Calculated properties

Ti6TaIr5 (Immm); r²SCAN; average partial charge on titanium by Bader partitioning 1.45 e; average partial charge on tantalum by Bader partitioning -0.22 e; average partial charge on iridium by Bader partitioning -1.70 e
LiScIn₂Cl₆ (Fm3̄m); r²SCAN+rVV10; average partial charge on lithium by Bader partitioning 0.91 e; average partial charge on scandium by Bader partitioning 2.01 e; average partial charge on indium by Bader partitioning 0.85 e; average partial charge on chlorine by Bader partitioning -0.77 e
BaSrZnF₆ (P3̄1c); r²SCAN; average partial charge on barium by Bader partitioning 1.75 e; average partial charge on strontium by Bader partitioning 1.71 e; average partial charge on zinc by Bader partitioning 1.51 e; average partial charge on fluorine by Bader partitioning -0.83 e
Li2FeBr4 (Cmmm); r²SCAN+U; average partial charge on lithium by Bader partitioning 0.91 e; average partial charge on iron by Bader partitioning 1.25 e; average partial charge on bromine by Bader partitioning -0.77 e
Ca₂YWO₆ (C2/m); r²SCAN+U; average partial charge on calcium by Bader partitioning 1.60 e; average partial charge on yttrium by Bader partitioning 2.21 e; average partial charge on tungsten by Bader partitioning 2.88 e; average partial charge on oxygen by Bader partitioning -1.38 e
La₅SnSb₄ (I4/m); r²SCAN+rVV10; average partial charge on lanthanum by Bader partitioning 1.55 e; average partial charge on tin by Bader partitioning -1.46 e; average partial charge on antimony by Bader partitioning -1.57 e
LaAl₃Ge₂ (P6₃/mmc); r²SCAN; average partial charge on lanthanum by Bader partitioning 1.39 e; average partial charge on aluminum by Bader partitioning 0.75 e; average partial charge on germanium by Bader partitioning -1.81 e
Tl₂MnZr₂Te₆ (C2/m); r²SCAN+rVV10; average partial charge on thallium by Bader partitioning 0.50 e; average partial charge on manganese by Bader partitioning 1.02 e; average partial charge on zirconium by Bader partitioning 1.81 e; average partial charge on tellurium by Bader partitioning -0.94 e
olivine-type Ca₂GeS₄; r²SCAN+rVV10; average partial charge on calcium by Bader partitioning 1.54 e; average partial charge on germanium by Bader partitioning 1.46 e; average partial charge on sulfur by Bader partitioning -1.14 e
Sr₄CaY₃Te₈ (R3̄m); r²SCAN+rVV10; average partial charge on strontium by Bader partitioning 1.41 e; average partial charge on calcium by Bader partitioning 1.43 e; average partial charge on yttrium by Bader partitioning 1.73 e; average partial charge on tellurium by Bader partitioning -1.53 e
FrCoAlF₆ (Imma); r²SCAN+U; average partial charge on francium by Bader partitioning 0.96 e; average partial charge on cobalt by Bader partitioning 1.57 e; average partial charge on aluminum by Bader partitioning 2.64 e; average partial charge on fluorine by Bader partitioning -0.86 e
La₂CrO₆ (C2/c); r²SCAN; average partial charge on lanthanum by Bader partitioning 2.19 e; average partial charge on chromium by Bader partitioning 2.18 e; average partial charge on oxygen by Bader partitioning -1.09 e
YTiSb (P4/nmm); r²SCAN; average partial charge on yttrium by Bader partitioning 1.44 e; average partial charge on titanium by Bader partitioning 0.71 e; average partial charge on antimony by Bader partitioning -2.15 e
C₁₄H₁₄BrN (P1̄); r²SCAN+rVV10; average partial charge on carbon by Bader partitioning 0.05 e; average partial charge on hydrogen by Bader partitioning 0.04 e; average partial charge on nitrogen by Bader partitioning -1.22 e; average partial charge on bromine by Bader partitioning -0.11 e
Zr₂FeIr₉ (P4/mmm); r²SCAN; average partial charge on zirconium by Bader partitioning 1.86 e; average partial charge on iron by Bader partitioning 0.93 e; average partial charge on iridium by Bader partitioning -0.52 e
Au₃TiTe₄ (P4̄3m); r²SCAN+rVV10; average partial charge on gold by Bader partitioning -0.42 e; average partial charge on titanium by Bader partitioning 1.51 e; average partial charge on tellurium by Bader partitioning -0.06 e